First-principles data

According to DFT-PBE, a film with its surfaces parallel to the (001) planes of YN (thickness ~12 Å, Sc replacing the outermost Y atoms) has a work function Φ of 4.14 eV. According to MACE-MPA-0 (machine-learned potential), Pb2SSe (space group P3m1) (remark: without LO-TO splitting) has an ω_max(Γ) of 135 cm^-1. According to HSE06@PBE, the (100) surface of SnGeO4 (space group I-4m2) (7.8 Å film) has an electron affinity of 4.83 eV. Measurements on TiSi2 (Fddd) find a work function of 3.95 eV. At the DFT-PBE level, the (010) facet of C54 TiSi2 (4.1 Å thick) shows a work function Φ of 4.44 eV. At the DFT (LDA) level, the (100) facet of Zr2N (space group P42/mnm, tetragonal) (5.4 Å thick) shows a work function Φ of 2.83 eV. According to PET-OMat-S (machine-learned potential), the (100) surface of ZrTiCoSi2 (space group I-4m2) (5.7 Å film) has a surface energy per unit area of 1.87 J/m². According to PET-OMat-S (machine-learned potential), In3PAsSb (space group Imm2, orthorhombic) has a volume of 30.7 Å³ per atom. According to DFT (LDA), a P-on-C substitution (P_{C}) in zinc-blende GeC (space group F-43m, cubic) (doped with 6.25% phosphorus) (remark: doubtful) has a net magnetic moment of the simulation cell (spin only) of 0.000 Bohr magnetons and a highest spin moment of any atom of 0.000 Bohr magnetons. According to DFT-PBEsol, a neutral N vacancy (site 4 of 7) in Sc4In2AlN7 (space group R3m) (42-atom cell) (remark: doubtful) has a net magnetic moment of the simulation cell (spin only) of 0.199 Bohr magnetons and a highest spin moment of any atom of 0.023 Bohr magnetons. According to DFT-PBEsol, the (010) facet of IrPtGeSi (space group P21/m, monoclinic) (3.6 Å thick) has a work function Φ of 4.65 eV. At the DFT-PBEsol level, the (110) surface of chalcopyrite ZnSnAs2 (space group I-42d) (10.3 Å film) shows a surface energy per unit area of 0.65 J/m². According to SevenNet-l3i5 (machine-learned potential), HfZr2N3 (space group Immm) (remark: without LO-TO splitting) has an ω_max(Γ) of 477 cm^-1. According to DFT-PBE, a Pb-on-Ga substitution (Pb_{Ga}) in InGaAlBSb4 (space group Cm, monoclinic) (on 1 of 4 sublattice sites) has a density of states within about 0.4 eV of the Fermi energy of 0.151 states/eV per atom. At the DFT-r2SCAN level, C substituting for B in α-MoB2 (space group P6/mmm) (1 in 16) shows a density of states within about 0.4 eV of the Fermi energy of 0.443 states/eV per atom. At the DFT (LDA) level, Sn4Se5S3 (space group P1, triclinic) shows a computed bandgap of 1.18 eV. At the DFT-PBE level, the (001) facet of rock-salt RbF (17.2 Å thick) shows an electron affinity of 0.81 eV. According to PBE+D3(BJ), the neutral Li interstitial (Li_{i}) in InGa2Bi3 (space group P3m1, trigonal) (24 atoms/cell) has a density of states within about 0.4 eV of the Fermi energy of 0.159 states/eV per atom. At the PET-OMAD-S+D3(BJ) (machine-learned potential) level, Cs2AgSbCl6 double perovskite shows an E_form of -1.42 eV/atom. At the DFT-PBEsol level, a Ti-on-Mo substitution (Ti_{Mo}) in WMoN2 (space group Pmc21, orthorhombic) (on 1 of 8 sublattice sites) shows an energy of substitution of -2.48 eV. At the DFT-PBEsol level, a neutral missing vanadium atom (Va_{V}) in rutile VO2 (24 atoms/cell) shows an average displacement of first-nearest-neighbor atoms away from the defect site of 0.117 Å and a maximum host-atom displacement Δr_max of 0.298 Å. According to DFT-r2SCAN, Y3AlO6 (space group R3, rhombohedral) has an E_form of -3.68 eV/atom. At the DFT-r2SCAN level, the (11-20) facet of NbMoCN (space group P3m1, trigonal) (7.3 Å thick) shows a density of states within about 0.2 eV of the Fermi energy of 0.373 states/eV per atom. According to DFT-PBE, the (001) facet of Ge-III (slab thickness 9.0 Å, H-passivated) has an ionization potential of 5.14 eV. At the LAK level, LaY3Zr4O14 (space group R-3m, rhombohedral) (remark: doubtful) shows a directionally averaged hole effective mass (harmonic mean) of 0.940 m₀.